Simulation summary

[SCAN] ScRh6AsP3 in P-6 (remark: doubtful: it includes the strain energy of another functional's geometry): energy of formation = -0.9 eV/atom
[GGA-PBEsol] tetragonal CdFeO2 in P4/mmm: energy of formation = -0.9 eV/atom
[PBE+U] trigonal SrFe2Si2O8 in P-3: energy of formation = -2.7 eV/atom
[GGA-PBEsol] rhombohedral IrAuZn2Ge2 in R3m: energy of formation = -0.1 eV/atom
[GGA-PBE] hexagonal Pt4InGa in P-6m2 (remark: doubtful: it includes the strain energy of another functional's geometry): energy of formation = -0.3 eV/atom
[PBE+D3(BJ)] trigonal ZrSnS4 in P-3m1: energy of formation = -1.1 eV/atom
[GGA-PBE] α-quartz-type GaAsO4 (remark: doubtful: it includes the strain energy of another functional's geometry): energy of formation = -1.3 eV/atom; vs experiment: formation enthalpy = -240.6 kcal/mol (298 K)
[GGA-PBE] tetragonal Ca2AuInO4 in P4/mmm: energy of formation = -1.6 eV/atom
[LDA] monoclinic Pd2GeSi in P21/m (remark: doubtful: it includes the strain energy of another functional's geometry): energy of formation = -0.5 eV/atom
[WC] HfTi3Si4 in Pmmm: energy of formation = -0.6 eV/atom
[GGA-PBEsol] Ca3SnTi2O9 in Cmmm: energy of formation = -2.9 eV/atom
[WC] trigonal In3Ga2AlSb6 in P3m1 (remark: doubtful: it includes the strain energy of another functional's geometry): energy of formation = -0.1 eV/atom